Simulation summary

rhombohedral AgMn4O8 (space group No. 166), +2.4% [11-20] uniaxial strain | MACE-MPA-0 (machine-learned potential) | E_strain -2.483 meV per atom | longitudinal stress in uniaxial tension (+) or compression (−) 2.536 GPa
AgLiTa2O6 (space group Cmmm) | SevenNet-0 (machine-learned potential) (remark: without LO-TO splitting) | highest-frequency Γ mode without LO–TO splitting 871 cm^-1
tetragonal MgPb2Hg3S6 (space group No. 123) | PET-MAD-S 1.6 (machine-learned potential) | enthalpy of formation -0.51 eV atom⁻¹
BaZnOS (space group Cmcm), -1% uniaxial strain along [100] | GGA-PBEsol | E_strain 0.727 meV per atom | longitudinal stress in uniaxial tension (+) or compression (−) -1.097 GPa
HfZrO4 (space group I41/a) | vdW-DF-cx (remark: doubtful: it includes the strain energy of another functional's geometry) | enthalpy of formation -3.67 eV atom⁻¹
monoclinic Mo3CrN4 (space group No. 12) | GGA-PBEsol | electronic density of states near the Fermi level (within about 0.4 eV) 0.537 states/eV per atom | highest spin magnetic moment among all atomic sites 0.962 μ_B
beta-GeTe | GGA-PBEsol (remark: doubtful: the gap is so narrow that the bands may be crossed or inverted) | computed direct band gap 0.095 eV
cubic CdSc2O4 (space group No. 227) | GGA-PBEsol | ρ_calc 4.886 g/cm³ | average nearest-neighbor distance ⟨dNN⟩ 2.124 Å | length of lattice vector a 8.980 Å | average Sc-site bond length (6 nearest neighbors) 2.114 Å
tetragonal Hg2SeTe (space group No. 115), -4.5% [001] uniaxial strain | GGA-PBE | length of lattice vector a 4.660 Å | lattice parameter c 6.148 Å | ρ_calc 7.559 g/cm³ | average nearest-neighbor distance ⟨dNN⟩ 2.767 Å | shortest Hg–X distance (X in the first shell) 2.742 Å | maximum distance from Hg to its first-shell neighbors 2.842 Å
monoclinic WMo2AlN4 (space group No. 8), (001) biaxial strain, ε = +1.5% | DFT-LDA | computed VBM–CBM gap 0.00 eV
monoclinic Co2Cu2As (space group No. 3) | GGA-PBE | length of lattice vector a 4.968 Å | lattice constant b 5.173 Å | lattice parameter c 5.011 Å | β angle of the conventional unit cell 92.70 °
zinc-blende GaP (space group F-43m) | GGA-PBE | ρ_calc 4.004 g/cm³ | average nearest-neighbor distance ⟨dNN⟩ 2.385 Å | length of lattice vector a 5.507 Å | average Ga-site bond length (4 nearest neighbors) 2.385 Å; vs measured: density 4.13 g/cm³ (theoretical density), a = 5.45 Å (zincblende, table headed low temperature)
orthorhombic AuCdIn8 (space group No. 21) | SevenNet-l3i5 (machine-learned potential) (remark: without LO-TO splitting) | highest-frequency Γ mode without LO–TO splitting 127 cm^-1
tetragonal HfTiCN (space group No. 123) | PW91 | computed VBM–CBM gap 0.00 eV
cubic Ga4SbAs3 (space group No. 215) | rSCAN | computed VBM–CBM gap 0.37 eV; vs measured: GaAs0.75Sb0.25 (alloy, F-43m): band gap 1.08 eV (film, 300 K, photoemission)
tetragonal CaPbTi2O6 (space group No. 123) | AM05 | enthalpy of formation -2.78 eV atom⁻¹
CdZnCl4, two-dimensional crystal, same cell size and shape as MgZnCl4 | GGA-PBE | E_vac − E_VBM 7.85 eV
monoclinic Ga2AlP3 (space group No. 9) | SevenNet-0 (machine-learned potential) | cell volume per atom 20.9 Å^3/atom
orthorhombic SnGeO4 (space group No. 65), (001) biaxial strain, ε = +2% | DFT-LDA | cell volume per atom 10.7 Å^3/atom
MoReS3Se (space group Pmm2) | rev-vdW-DF2 | maximum distance from Se to its first-shell neighbors 2.555 Å
orthorhombic Sr2ScVO5 (space group No. 46) | PBE+U | cell volume per atom 14.9 Å^3/atom
Co2MoGe3 (space group Pmc21) | GGA-PBE | cell volume per atom 14.2 Å^3/atom
TaNb3P4 (space group C2), -3% biaxial strain in the (001) plane | r2SCAN+D3(BJ)-ATM | cell volume per atom 15.0 Å^3/atom
SnGe (space group C2/m) | PET-OMat-S (machine-learned potential) | cell volume per atom 23.8 Å^3/atom